Computed values

formula; space group; system; method; remark; result
gaseous TiO(OH)2; -; name: dihydroxooxotitanium; binary-encounter-Bethe (BEB) theory on Hartree-Fock orbitals with an ωB97M-V threshold; "not checked against measurements; its ionization threshold is unsure; Hartree-Fock's electronic state may differ from DFT's"; "peak total electron-impact ionization cross section 8.21 Å²; electron energy at the peak of the ionization cross section 95 eV"
reactant-complex minimum on the gas-phase potential energy surface for MoOCl₄ + HOSiH₂OSiH₂OH → MoO(OSiH₂OSiH₂OH)Cl₃ + HCl; -; "singlet; second reactant: a molecular model of a pair of neighbouring silanols; surface modeled: silica"; r²SCAN-D4//ωB97X-D3(BJ); not checked against measurements; enthalpy at 298 K relative to the separated reactants -62.3 kJ/mol
N on O's site in amorphous Ga-Zn oxide (Ga:Zn = 1:5); -; at an O site originally bonded to Ga at 1.84 Å, Zn at 1.96 Å, Zn at 2.06 Å, Zn at 2.15 Å, Fermi level at the conduction band minimum, against ½N2 and ½O2; HISS; "a learned potential made the glass; not checked against measurements, and a related check on crystals missed; one site in one model"; "formation energy (charge +1) 6.92 eV; formation energy (charge -1) 3.08 eV"
amorphous SiO₂ with 4.1 OH/nm²; -; "reaction [C2H3O2]* + Ru(acac)2(CO)2 → [C2H3O2]Ru(acac)2(CO)* + CO (Ru(acac)2(CO)2 = bis(acetylacetonato)dicarbonylruthenium) at a full inhibitor layer of acetic acid (bound by AcOH + OH* → C2H3O2* + H2O; 3.4 per nm²), less one molecule per cell,, in-plane cell area 1.45 nm²"; ωB97M-V//r²SCAN+rVV10; "not checked against measurements; one patch of a glass that a learned potential made; the slab has a lower form"; reaction energy (from the separated reactants to the adsorbed products) -0.14 eV
gas-phase reaction Hf(CH3)2Cp2 + C6H5OH → Hf(OC6H5)(CH3)2Cp + CpH; -; "second reactant: a molecular model of a phenolic hydroxyl; surface modeled: an oxidised carbon mask, or a resist"; r²SCAN-D4//ωB97X-D3(BJ); "not checked against measurements; part of the path wasn't followed, so the barrier may be higher"; activation enthalpy at 298 K (from separated reactants, singlet path) 56.1 kJ/mol
Ti at the coincidence interface of Rh(111) with Ti-terminated TiN(111); -; one solute atom per 1.00 nm², matched at 16:13 surface cells, rotated by 13.9°, TiN strained by -0.4% and -0.4%; DFT-r2SCAN; "this method missed its lab check; an idealized interface, with no sites tried inside the TiN; the conductor would break within itself first"; "Rice-Wang change in the work of separation per solute atom (negative if embrittling) (solute on the Rh fracture surface) -0.50 eV; change in the work of separation per area (solute on the Rh fracture surface) -0.08 J/m²"
wurtzite GaN; P63mc; P on N's site, charge +1, spin 1/2, about C1 symmetry, nucleus: Ga with 3 N at 1.93 Å and 1 P at 2.23 Å, 2.23 Å from the atom with the most spin; PBEsol on HSE06 geometries; the isotropic part lacks core polarization; "isotropic ⁶⁹Ga hyperfine coupling a -26.9 MHz; axial ⁶⁹Ga hyperfine coupling b (A∥ = a + 2b) -1.51 MHz"
the gas-phase dissociative electron attachment e⁻ + SO2I2 → SOI2⁻ + O; -; -; B2GP-PLYP-D3(BJ)//ωB97X-D3(BJ); not checked against measurements; thermochemical threshold energy at 0 K 1.07 eV
silver solute at the Σ9 (114)[1-10] coincidence-site-lattice symmetric tilt boundary in bcc molybdenum; -; most energetically favourable site, 1 impurity atom per 0.84 nm²; DFT-r2SCAN; -; "shortest Ag-Mo distance from the solute 2.78 Å; Bader charge of the Ag solute -0.34 e; Voronoi volume of the Ag solute 19.9 Å³"
bare Ru(0001); -; "HfI4 adsorbed on a full inhibitor layer of acetic acid (bound by AcOH → C2H3O2* + ½ H2; 7.6 per nm²), 1.57 nm² cell"; r²SCAN+rVV10; -; "shortest distance from the molecule's I to an inhibitor's H 3.24 Å; height of the precursor's Hf above the undisturbed layer's top heavy atom 4.2 Å; net Bader charge of the adsorbed molecule -0.06 e"
amorphous InGaZnO₄ with 6.9 OH groups/nm²; -; "Al atom (in C4H10Al; bonded to 2 C, and to 2 O of the surface) of reacted AlEt3 (split into C4H10Al (on O) and C2H5 (on Ga)), adsorbed at an areal density of 0.86/nm²"; HSE06 ΔSCF on r²SCAN+rVV10 geometries; "its lab check passed, but had no case like this; one small patch, and a learned potential made the glass; the surface is metastable, as it has a lower form; its calibration, in a metal, may not carry over; other products may be lower"; core-level Al 2p3/2 binding energy (from the vacuum level of the adsorbate-free surface, calibrated to one measured line) 77.88 eV
β-Ga₂O₃; -; Cu interstitial (Cuᵢ); HSE06 + a hydrogenic model with r²SCAN's band mass; "a lower state may be missing; less sure for a partly filled d or f shell; the host's gap may be too narrow; this method missed its lab check"; "transition level above valence band (+1/0) 4.19 eV; transition level below conduction band (+1/0) 0.03 eV"